Q: What does r²SCAN give for the (110) surface plane of RhPtNiGa in F4̄3m, cubic (slab thickness = 4.2 Å) (remark: doubtful: it includes the strain energy of another functional's geometry)?
A: The specific surface energy is 1.70 J m⁻².

Q: What does HSEsol+SOC give for the (0001) surface plane of TaSn₂ in P6₄22, hexagonal (slab thickness = 9.8 Å) (remark: doubtful: it includes the strain energy of another functional's geometry)?
A: The specific surface energy is 1.53 J m⁻².

Task: estimate the PET-MAD-S 1.6 (machine-learned potential) result for the (001) surface plane of BaIn in Cmcm, orthorhombic (slab thickness = 5.5 Å).
Answer: specific surface energy 0.44 J m⁻²

Q: What does HSE give for the (101̄0) surface plane of Mg₂MnPd₃ in P3̄m1, trigonal (slab thickness = 11.4 Å) (remark: not the ground state; doubtful: it includes the strain energy of another functional's geometry)?
A: The specific surface energy is 1.33 J m⁻².